DFT results

NbSeSH in R3m, 1 + 1 superlattice; r2SCAN+D3(BJ); bulk elastic modulus: 58 GPa
Cu₂Ni₃Co₃ in Pmm2, no. 25, 1 + 1 superlattice; EAM (force field); bulk elastic modulus: 161 GPa
Ta₂ZrHfCr₂C₆ in Pmm2, no. 25, 1 + 1 superlattice; SevenNet-0 (machine-learned potential); bulk elastic modulus: 253 GPa
Al₂CuTi₂ in I4mm, no. 107; EAM (force field) (remark: doubtful: it relaxed to a cell whose proportions differ from the given one's by over 8%); bulk elastic modulus: 75 GPa
AgNiCo₄ in Amm2, no. 38; PET-OMat-S (machine-learned potential); bulk elastic modulus: 163 GPa
GaAlTa₂Nb₂ in P6̄m2, no. 187, 1 + 1 superlattice; SevenNet-0 (machine-learned potential); bulk elastic modulus: 167 GPa
Co₂MoCrTi₄ in Pmma, no. 51, 2 + 2 superlattice; MACE-MPA-0 (machine-learned potential); bulk elastic modulus: 160 GPa
WCrZn₂N₄ in P3m1, no. 156, 1 + 1 superlattice; PET-OMat-S (machine-learned potential); bulk elastic modulus: 208 GPa
Pt2Co3Cu3 in R-3m, 1 + 1 superlattice; MACE-MPA-0 (machine-learned potential); bulk elastic modulus: 182 GPa
BSiGeAs in P-4, 2 + 2 superlattice; PET-MAD-S 1.6 (machine-learned potential); bulk elastic modulus: 99 GPa
LaYIr2AlGa2 in Cm, 1 + 1 superlattice; MACE-MPA-0 (machine-learned potential); bulk elastic modulus: 96 GPa
Ni₃Ti₂ in I4/mmm, no. 139; MACE-MPA-0 (machine-learned potential); bulk elastic modulus: 134 GPa
InCdZn₂Ca₂Ba in R3̄m, no. 166, 2 + 2 superlattice; PET-MAD-S 1.6 (machine-learned potential); bulk elastic modulus: 30 GPa
TlLiCl₄ in C2/m, no. 12; PET-OMat-S+D3(BJ) (machine-learned potential); bulk elastic modulus: 18 GPa
AlZnAu₂Sc₄ in R3̄m, no. 166; MACE-MPA-0 (machine-learned potential); bulk elastic modulus: 79 GPa
RuO₂ (ruthenia) in P4₂/mnm, no. 136; WC; bulk elastic modulus: 287 GPa; vs experiment: bulk modulus = 270 GPa
NiCo₂ in Pnma, no. 62; EAM (force field); bulk elastic modulus: 179 GPa
Fr2ZnCdAs2 in P-6m2, 2 + 2 superlattice; DFT (PBEsol); bulk elastic modulus: 30 GPa
Ni₆WCr in P4/mmm, no. 123, 1 + 1 superlattice; PET-OMat-S (machine-learned potential); bulk elastic modulus: 209 GPa
B19 AuTi; r2SCAN meta-GGA (remark: doubtful); bulk elastic modulus: 146 GPa
AlHfTi₆ in P3̄m1, no. 164, 2 + 2 superlattice; PET-OMAD-S (machine-learned potential); bulk elastic modulus: 107 GPa
TaNi4Zn in F-43m; DFT (PBEsol); bulk elastic modulus: 223 GPa
TiRh4ZnCdAl in P4mm, 2 + 2 superlattice; PET-MAD-S 1.6 (machine-learned potential); bulk elastic modulus: 179 GPa
ScInN2 in P-4m2, 1 + 1 superlattice; DFT (PBEsol); bulk elastic modulus: 141 GPa